* monoclinic Cd2Li2Na2Se3S (space group C2): HISS+SOC calculated electronic band gap 2.30 eV
* trigonal Ti2Ge3C5 (space group P3m1): PET-MAD-S 1.6 (machine-learned potential) (remark: without LO-TO splitting) highest phonon wavenumber at q = 0 (without LO–TO splitting) 755 cm⁻¹
* trigonal GaInTe (space group P3m1): vdW-DF3-opt2 average DOS within approximately ±0.2 eV of the Fermi level 0.261 states/eV per atom, ⟨vF⟩ 7.241 10⁵ m/s
* ZrIr2In (space group P4/mmm): vdW-DF3-opt1 atomic volume 17.0 A^3/atom
* trigonal Nb2SrBa3O9 (space group P-3m1), +3% strain applied along the [11-20] axis: DD-RSH-CAM calculated lowest direct bandgap 5.654 eV
* Al2Se5 (space group I4/m), +1% biaxial strain in the (001) plane: DFT-PBEsol total (electronic + ionic) dielectric constant 19.6
* In2GaAlP4 (space group Cm), -1.2% biaxial strain in the (100) plane: DFT (LDA) E_strained − E_unstrained 3.609 meV atom⁻¹, mean in-plane normal stress in the tension-positive convention -2.070 GPa
* monoclinic BaGeAs2O8 (space group C2/m): G0W0+BSE Eb (lowest direct exciton) 0.757 eV, lowest dipole-allowed exciton energy 5.366 eV, index of refraction n at a wavelength of 589 nm accounting for electron-hole attraction 1.799